Simulation summary

orthorhombic Hf0.5Zr0.5O2 capacitor with W(001) electrodes, Zr atom (bonded to 4 O at 1.99 to 2.34 Å and 1 N at 2.11 Å; bonded to the added N; 2.3 Å into the orthorhombic Hf0.5Zr0.5O2 from the electrode's outer plane that the polarization points away from) at N on O's site (1.8 Å into the orthorhombic Hf0.5Zr0.5O2 from the electrode's outer plane that the polarization points away from) in a stack; r²SCAN ΔSCF (remark: atoms' shifts narrowly missed their lab check; one small model of the interface; a final state screened by an electron from the metal, up to 1 eV under the poorly screened one; the oxide's binding energies are probably too high); ΔBE (Zr 3d, Fermi-referenced solid minus vacuum-referenced ZrF4 gas) -9.78 eV